Simulation summary

Q: What does HSE06 (relaxed in HSE06) give for vacant O site in low-density amorphous InGaZnO4 (mass density 5.53 g/cm³) (remark: a learned potential made the glass; not checked against measurements; the RPA puts such levels lower in energy; some of its traps are shallow in r2SCAN, and may ionise in a larger cell)?
A: The SD of the (+2/0) CTL over sites is 0.27 eV, the std. dev. of ε(+2/0) across sites, each charge state taken after any hop to lower energy is 0.28 eV and the site-to-site standard deviation of the ε(+2/0) charge-transition level, both charge states at the same site is 0.29 eV.

Q: What does r2SCAN meta-GGA give for V_O in a-In-Ga-Zn-O (In:Ga:Zn = 2:1:1) (remark: a learned potential made the glass; not checked against measurements; the RPA puts such levels lower in energy; some of its traps are shallow in r2SCAN, and may ionise in a larger cell)?
A: The SD of the (+2/0) CTL over sites is 0.34 eV, the std. dev. of ε(+2/0) across sites, each charge state taken after any hop to lower energy is 0.30 eV and the site-to-site standard deviation of the ε(+2/0) charge-transition level, both charge states at the same site is 0.28 eV.

Task: estimate the r2SCAN meta-GGA result for interstitial O in amorphous In-Ga-Zn oxide (In:Ga:Zn = 3:1:2) (remark: a learned potential made the glass; not checked against measurements, and a related check on crystals missed).
Answer: SD of the (0/-2) CTL over sites 0.14 eV and standard deviation σ of the site-resolved (0/-2) charge-state transition levels referenced to the valence-band maximum 0.13 eV

Task: estimate the DD-PBE0 result for H interstitial in amorphous In-Ga-Zn-O (In:Ga:Zn = 2:2:1) (remark: a learned potential made the glass; not checked against measurements).
Answer: std. dev. among sites of the +1/-1 transition energy level (only hydride sites kept for q = -1) 0.24 eV

Q: What does DD-PBE0 give for an O vacancy holding one H in amorphous In-Ga oxide (In:Ga = 1:2) (remark: a learned potential made the glass; not checked against measurements; some of its traps are shallow in r2SCAN, and may ionise in a larger cell)?
A: The SD of the (+1/-1) CTL over sites is 0.30 eV and the std. dev. of ε(+1/-1) across sites, each charge state taken after any hop to lower energy is 0.28 eV.

Q: What does HISS give for an O vacancy holding one H in amorphous In-Zn oxide (In:Zn = 1:5) (remark: a learned potential made the glass; not checked against measurements; leaves out sites that trap nothing; some of its traps are shallow in r2SCAN, and may ionise in a larger cell)?
A: The SD of the (+1/-1) CTL over sites is 0.39 eV and the std. dev. of ε(+1/-1) across sites, each charge state taken after any hop to lower energy is 0.40 eV.

Q: What does r2SCAN meta-GGA give for one Cl atom replacing one O atom in amorphous In-Ga-Zn oxide (In:Ga:Zn atomic ratio 1:1:2) (remark: a learned potential made the glass; not checked against measurements; some of its traps are shallow in r2SCAN, and may ionise in a larger cell)?
A: The SD of the (+1/-1) CTL over sites is 0.40 eV.

Q: What does HSE06 (relaxed in HSE06) give for an O vacancy that has trapped two H in amorphous In–Ga–Zn oxide of composition In:Ga:Zn = 1:3:6 (remark: a learned potential made the glass; not checked against measurements; the RPA puts such levels lower in energy)?
A: The SD of the (+2/0) CTL over sites is 0.17 eV and the std. dev. of ε(+2/0) across sites, each charge state taken after any hop to lower energy is 0.14 eV.

Q: What does DD-PBE0 give for O interstitial in amorphous In-Ga-Zn-O (In:Ga:Zn = 2:1:2) (remark: a learned potential made the glass; not checked against measurements, and a related check on crystals missed)?
A: The SD of the (0/-2) CTL over sites is 0.23 eV and the standard deviation σ of the site-resolved (0/-2) charge-state transition levels referenced to the valence-band maximum is 0.25 eV.

Task: estimate the DD-PBE0 result for V_O in a-In-Ga-Zn-O (In:Ga:Zn = 1:2:1) (remark: a learned potential made the glass; not checked against measurements).
Answer: SD of the (+2/0) CTL over sites 0.37 eV, std. dev. of ε(+2/0) across sites, each charge state taken after any hop to lower energy 0.38 eV and site-to-site standard deviation of the ε(+2/0) charge-transition level, both charge states at the same site 0.34 eV

Q: What does r2SCAN meta-GGA give for the N dopant at the O site of amorphous In-Ga-O with cation ratio In:Ga = 2:1 (remark: a learned potential made the glass; not checked against measurements, and a related check on crystals missed; a single hole may be bound too weakly)?
A: The SD of the (+1/0) CTL over sites is 0.45 eV, the SD of the (0/-1) CTL over sites is 0.24 eV, the standard deviation σ of the site-resolved (+1/0) charge-state transition levels referenced to the valence-band maximum is 0.41 eV and the standard deviation σ of the site-resolved (0/-1) charge-state transition levels referenced to the valence-band maximum is 0.28 eV.

Q: What does HSE06 hybrid DFT give for substitutional hydrogen on an oxygen site, H_O, in amorphous indium gallium zinc oxide (In:Ga:Zn = 1:4:1) (remark: a learned potential made the glass; not checked against measurements; the RPA puts such levels lower in energy; some of its traps are shallow in r2SCAN, and may ionise in a larger cell)?
A: The SD of the (+1/-1) CTL over sites is 0.25 eV and the std. dev. of ε(+1/-1) across sites, each charge state taken after any hop to lower energy is 0.24 eV.

Q: What does r2SCAN meta-GGA give for H interstitial in amorphous In-Ga-Zn-O (In:Ga:Zn = 4:2:3) (remark: a learned potential made the glass; not checked against measurements; the RPA puts such levels lower in energy; some of its traps are shallow in r2SCAN, and may ionise in a larger cell)?
A: The SD of the (+1/-1) CTL over sites is 0.19 eV and the std. dev. of ε(+1/-1) across sites, each charge state taken after any hop to lower energy is 0.18 eV.

Q: What does HSE06 hybrid DFT give for an O vacancy holding one H in amorphous In-Ga oxide (In:Ga = 1:5) (remark: a learned potential made the glass; not checked against measurements; the RPA puts such levels lower in energy; some of its traps are shallow in r2SCAN, and may ionise in a larger cell)?
A: The SD of the (+1/-1) CTL over sites is 0.27 eV and the std. dev. of ε(+1/-1) across sites, each charge state taken after any hop to lower energy is 0.29 eV.

Task: estimate the HISS result for one N atom replacing one O atom in amorphous In-Ga-Zn oxide (In:Ga:Zn atomic ratio 3:2:1) (remark: a learned potential made the glass; not checked against measurements, and a related check on crystals missed).
Answer: SD of the (+1/-1) CTL over sites 0.27 eV and standard deviation σ of the site-resolved (+1/-1) charge-state transition levels referenced to the valence-band maximum 0.28 eV

Q: What does DD-PBE0 give for a-In-Zn-O (In:Zn = 1:1) containing an O_i defect (remark: a learned potential made the glass; not checked against measurements, and a related check on crystals missed)?
A: The SD of the (0/-2) CTL over sites is 0.13 eV and the standard deviation σ of the site-resolved (0/-2) charge-state transition levels referenced to the valence-band maximum is 0.14 eV.